Sn3Sb2Te2 (space group R-3m)
functional: r2SCAN, from the optical spectrum
intraband plasma energy ħω_p: 5.54 eV

AgTe2 (space group P-3m1), wavelength: 1240, thickness: 10
functional: r2SCAN, from the optical spectrum
intraband plasma energy ħω_p: 6.85 eV

Nb₁₆Ca₁₂Ba₃KO₄₈ (space group Fm3̄), wavelength: 633, thickness: 10
functional: r2SCAN, from the optical spectrum
intraband plasma energy ħω_p: 4.01 eV

Ga₄In₆Sc₂Bi₄O₂₁ (space group Cm)
functional: r2SCAN, from the optical spectrum
intraband plasma energy ħω_p: 3.97 eV